| formula | symmetry | system | method | result |
|---|---|---|---|---|
| MoFeB8 | C2/m | -2.25% uniaxial strain along [010], other dimensions held | DFT (PBE) | mean nearest-neighbor separation 1.806 Å; distance from boron to the closest atom in its first coordination shell 1.716 Å; longest B–neighbour distance in the first coordination sphere 2.030 Å |
| VReS2Se2 | P3m1 | on the lattice of TaReS2Se2 | PBE+D3(BJ) | mean nearest-neighbor separation 2.425 Å; ⟨dNN⟩ (V site, 6-fold coordination) 2.436 Å |
| monoclinic LuScTa2O8 | Cm, #8 | -3% uniaxial strain along [100], other dimensions held | r2SCAN meta-GGA | mean nearest-neighbor separation 1.940 Å; distance from lutetium to the closest atom in its first coordination shell 2.075 Å; longest Lu–neighbour distance in the first coordination sphere 2.417 Å |
| rhombohedral Ge7Si3 | R3m, #160 | +3% biaxial strain in the (0001) plane, other dimensions held | DFT (PBEsol) | mean nearest-neighbor separation 2.451 Å; distance from silicon to the closest atom in its first coordination shell 2.425 Å; longest Si–neighbour distance in the first coordination sphere 2.477 Å |
| trigonal CdHgZnTe3 | P3m1, #156 | -3.6% biaxial strain in the (0001) plane, other dimensions held | DFT (PBEsol) | mean nearest-neighbor separation 2.660 Å; distance from zinc to the closest atom in its first coordination shell 2.578 Å; longest Zn–neighbour distance in the first coordination sphere 2.620 Å |
| ZnTeMoO6 | - | two-dimensional (2D) nanosheet, on the lattice of CdTeMoO6 | r2SCAN meta-GGA | mean nearest-neighbor separation 1.858 Å; thickness d from the bottommost to the topmost atom 7.473 Å; ⟨dNN⟩ (Zn site, 4-fold coordination) 2.113 Å |
| Sn4PbGe3 | Pm | +0.75% shear strain between [010] and [001] | DFT (PBEsol) | mean nearest-neighbor separation 2.620 Å; distance from germanium to the closest atom in its first coordination shell 2.483 Å; longest Ge–neighbour distance in the first coordination sphere 2.704 Å |
| Ni2CuAl3 | P4mm | +2.4% uniaxial strain along [001], other dimensions held | DFT (PBEsol) | mean nearest-neighbor separation 2.463 Å; distance from nickel to the closest atom in its first coordination shell 2.396 Å; longest Ni–neighbour distance in the first coordination sphere 3.022 Å |
| hexagonal W3ZrS4Se4 | P-6m2, #187 | +2.4% biaxial strain in the (0001) plane, other dimensions held | PBE+D3(BJ) | mean nearest-neighbor separation 2.526 Å; distance from tungsten to the closest atom in its first coordination shell 2.456 Å; longest W–neighbour distance in the first coordination sphere 2.551 Å |
| monoclinic ZrHfSiO6 | P2, #3 | +4.5% uniaxial strain along [010], other dimensions held | DFT (PBEsol) | mean nearest-neighbor separation 1.785 Å; distance from silicon to the closest atom in its first coordination shell 1.648 Å; longest Si–neighbour distance in the first coordination sphere 1.649 Å |
| WCrS4 | P-6m2 | on the lattice of WCrSe4 | rev-vdW-DF2 | mean nearest-neighbor separation 2.395 Å; ⟨dNN⟩ (S site, 3-fold coordination) 2.395 Å |
| Ga2H3P3O9 | P63/m | on the lattice of Sc2H3P3O9 | DFT (PBE) | mean nearest-neighbor separation 1.546 Å; ⟨dNN⟩ (Ga site, 6-fold coordination) 2.046 Å |
| trigonal HgZnSe2 | P3m1, #156 | on the lattice of HgZnS2 | DFT-LDA | mean nearest-neighbor separation 2.379 Å; ⟨dNN⟩ (Se site, 4-fold coordination) 2.420 Å |
| monoclinic Pb4GeSe3Te2 | Cm, #8 | on the lattice of Pb4SnSe3Te2 | DFT (PBE) | mean nearest-neighbor separation 2.956 Å; ⟨dNN⟩ (Ge site, 6-fold coordination) 3.034 Å |
| ScCu2InO4 | P312 | on the lattice of ScCu2GaO4 | DFT (PBEsol) | mean nearest-neighbor separation 1.853 Å; ⟨dNN⟩ (In site, 6-fold coordination) 2.112 Å |
| rhombohedral magnesium hafnate | R3m, #160 | on the lattice of MgTiO3 | DFT (PBE) | mean nearest-neighbor separation 1.938 Å; ⟨dNN⟩ (Hf site, 3-fold coordination) 1.919 Å |
| trigonal HfTiVN3 | P3m1, #156 | on the lattice of HfTiNbN3 | DFT-LDA | mean nearest-neighbor separation 2.151 Å; ⟨dNN⟩ (V site, 6-fold coordination) 2.131 Å |
| alpha-elemental bismuth | - | +1.5% shear strain between [1-100] and [0001] | DFT-LDA | mean nearest-neighbor separation 3.050 Å; distance from bismuth to the closest atom in its first coordination shell 3.050 Å; longest Bi–neighbour distance in the first coordination sphere 3.467 Å |
| rhombohedral Al2PAs | R3m, #160 | +3.6% shear strain between [0001] and [1-100] | DFT (PBEsol) | mean nearest-neighbor separation 2.390 Å; distance from phosphorus to the closest atom in its first coordination shell 2.371 Å; longest P–neighbour distance in the first coordination sphere 2.407 Å |
| cubic AgRhPtBi | F-43m, #216 | on the lattice of LiRhPtBi | DFT (PBEsol) | mean nearest-neighbor separation 2.767 Å; ⟨dNN⟩ (Ag site, 8-fold coordination) 2.767 Å |
| orthorhombic Hf3TiO8 | Pmm2, #25 | on the lattice of Hf3ZrO8 | DFT (PBEsol) | mean nearest-neighbor separation 2.002 Å; ⟨dNN⟩ (Ti site, 4-fold coordination) 1.953 Å |
| hexagonal CsScCl3 | P63/mmc, #194 | on the lattice of CsTiCl3 | DFT (PBE) | mean nearest-neighbor separation 2.789 Å; ⟨dNN⟩ (Sc site, 8-fold coordination) 2.644 Å |
| trigonal HgCd3S2Se2 | P3m1, #156 | +2% biaxial strain in the (0001) plane, other dimensions held | r2SCAN meta-GGA | mean nearest-neighbor separation 2.623 Å; distance from selenium to the closest atom in its first coordination shell 2.669 Å; longest Se–neighbour distance in the first coordination sphere 2.693 Å |
| monoclinic Co2SSb2O | Pm, #6 | +1.5% biaxial strain in the (010) plane, other dimensions held | DFT (PBE) | mean nearest-neighbor separation 2.236 Å; distance from sulfur to the closest atom in its first coordination shell 2.241 Å; longest S–neighbour distance in the first coordination sphere 2.509 Å |